Compound & Symmetry & experimental value & Theory & Formation energy [eV/atom] \\
\hline
Ta$_5$B$_3$ & Cmcm & - & r2SCAN & -0.67 \\
Y$_2$PtP$_2$S & Pm & - & r2SCAN+rVV10 & -1.63 \\
Tl$_2$SrAs$_2$O$_7$ & C2 & - & r2SCAN & -1.69 \\
Zn$_5$O$_4$ & P3m1 & - & r2SCAN & -1.42 \\
BaO & Amm2 & BaO (rock-salt, Fm-3m): formation enthalpy -133.4 kcal/mol (298 K) & r2SCAN & -2.49 \\
W2MoO7 & P1 & - & r2SCAN+U+rVV10 & -2.01 \\
VCu2Bi & Pm & - & r2SCAN+rVV10 & 0.02 \\
Ba$_3$FeTiN$_4$ & P2/c & - & r2SCAN & -0.89 \\